Simulation summary

[r2SCAN on r2SCAN+rVV10 geometries] compacted amorphous SiO2, reaction Si-O + H2O → Si-OH + H-O of one molecule with one Si-O bond, one representative site, d(Si–O) = 1.63 Å, ∠Si–O–Si = 131°, attacked Si bound to 4 O, leaving O to 2 Si (remark: the same calculation in r2SCAN+rVV10 missed its lab check on reaction energies; the glass is a bond-switching model; the attacked bond doesn't fully break): energy of the product minus that of the free molecule plus the empty glass = 0.93 eV
[r2SCAN on r2SCAN+rVV10 geometries] amorphous InGaZnO4 with 6.9 OH groups/nm², C atom (bonded to 2 H, O and C) of intact adsorbed EtOH, at a coverage of 0.86/nm² (remark: one small patch, and a learned potential made the glass; the surface is metastable, as it has a lower form): atoms-in-molecules (AIM) charge on C in the ground state = 0.53 e, net Bader charge of the core-ionized carbon atom, core-hole charge included = -0.59 e, Bader electrons gained by the adsorbate upon core-hole creation (overestimates the charge transfer) = 0.15
[rev-vdW-DF2//r2SCAN+rVV10] bare Ru(0001), reaction C6H9* + H2O → hexyne + OH* at a full inhibitor layer of 3-hexyne (bound by hexyne → C6H9* + ½ H2; 3.2 per nm²), 1.57 nm² cell (remark: r2SCAN+rVV10 missed its lab check on layers' densities and losses; a higher saddle may lie on the way): activation energy from the adsorbed state = 0.86 eV, transition-state level, with the zero of energy at the separated reactants = 0.64 eV
[r2SCAN+rVV10] Al adatom on free-standing graphene with a F-passivated six-atom pore (one ring missing), one F on each of the 6 rim atoms (remark: this method missed its lab check): energy of the transition state for crossing the sheet, with the free atom as zero = -0.66 eV, energy at the through-sheet saddle point with respect to bulk aluminum = 3.08 eV, saddle-point energy for permeation through the sheet, relative to an adatom on the pristine sheet = 0.41 eV